With DFT (PBEsol), we obtain for TiSiC₂ in No. 156 (P3m1 order with 25% unlike pairs) an enthalpy of formation of -0.14 eV atom⁻¹.

With DFT (PBE), we obtain for Mo₂ZnMgO₈ in No. 3 an enthalpy of formation of -2.06 eV atom⁻¹.

With DFT (PBEsol), we obtain for K2S3 in Cmc21 a longest K–X distance (X = first-shell neighbor) of 3.576 Å.

With DFT (PBE), we obtain for Ga₃InAs₂Sb₂ in No. 6 a shortest Ga nearest-neighbour distance of 2.532 Å and a longest Ga–X distance (X = first-shell neighbor) of 2.714 Å.

Calculations on Mn3Sn in P63/mmc (+0.5% biaxial strain in the (0001) plane) with DFT (PBEsol) yield a lattice parameter a of 5.394 Å, a unit-cell parameter c of 4.237 Å, a density of 8.820 g/cc, an average nearest-neighbor distance of 2.501 Å, a shortest Mn nearest-neighbour distance of 2.435 Å and a longest Mn–X distance (X = first-shell neighbor) of 2.960 Å.

With PET-OMat-S (machine-learned potential), we obtain for rock-salt ZrN in No. 225 (+1% uniaxial strain along [111]) a lowest ω_opt(Γ) (< 0 if imaginary) of 457.6 cm⁻¹.

With DFT (PBEsol), we obtain for Ba2AlTaO6 in Fm-3m an enthalpy of formation of -3.12 eV atom⁻¹.

Calculations on Ti3SiO8 in C2/m (-0.8% biaxial strain in the (001) plane) with GFN1-xTB (tight binding) yield a calculated lowest direct band-gap energy E_dir of 1.482 eV.